According to BEEF-vdW, the (11-20) Ag1 Cu4 Pt2 surface (R3m, rhombohedral) (film thickness 4.0 Å) has a density of states N(E) averaged over approximately E_F ± 0.2 eV of 0.710 states/eV per atom.